Simulation summary

Q: What does AM05 give for In at the Mg position in monoclinic magnesium tungstate (1 in 4) (remark: doubtful: it includes the strain energy of another functional's geometry)?
A: The substitution energy E_sub is 3.94 eV.

Task: estimate the PET-OMat-S (machine-learned potential) result for P at the N position (site 3 of 7) in monoclinic ScGa3Al3N7 (Cm, no. 8) (1 in 21).
Answer: substitution energy E_sub 2.89 eV